Calculations on Li2MgZnSb2 [P-4m2] with r²SCAN yield an average volume per atom of 22.8 Å³/atom.
Calculations on Sr3TiSn2O9 [P-3m1] with r2SCAN-L yield an average volume per atom of 13.0 Å³/atom.